DFT results

r2SCAN+rVV10 run on dried a-SiO2 substrate with strained Si exposed at the surface and free OH at 1.4 groups/nm², reaction SiH3Me → SiH2Me* + H* (opening one of the surface's Si-O bonds; SiH3Me = methylsilane), 1.45 nm² surface unit cell (remark: this method missed its lab check on barriers; one patch of a glass that a learned potential made; the slab has a lower form) finished: ETS − EIS, with the adsorbed state as initial state (IS) = 0.23 eV, transition-state energy relative to the separated reactants = -0.18 eV